| Formula | Symmetry | Case | Theory | Volume of the crystal at 1000 K from ab initio molecular dynamics [Å³/atom] |
|---|---|---|---|---|
| Y2Sc4Si6O21 | C2/m | temperature: 1000, phases: crystal | r²SCAN | 12.16 |
| KScVO4F | Pna21 | temperature: 1000, phases: crystal | r²SCAN | 16.78 |